## gas-phase dissociation Mo(EtCp)(NO) → Mo(EtCp) + NO
PBE0-D3(BJ)//ωB97X-D3(BJ) results
remark: not checked against measurements; a ground state's spin is unsure
bond dissociation energy at 0 K: 3.60 eV

## gas-phase SiF(NH3) fragmenting into Si(NH3) and atomic fluorine
r²SCAN-D4//ωB97X-D3(BJ) results
remark: not checked against measurements
bond dissociation energy at 0 K: 5.84 eV

## the gas-phase dissociation SiH3(hmds) → SiH2(hmds) + H, hmds: bis(trimethylsilyl)amido
PBE0-D3(BJ)//ωB97X-D3(BJ) results
remark: not checked against measurements
bond dissociation energy at 0 K: 3.66 eV

## gas-phase SnH3F fragmenting into SnH2F and atomic hydrogen
CCSD(T)//ωB97X-D3(BJ) results
remark: not checked against measurements
bond dissociation energy at 0 K: 3.21 eV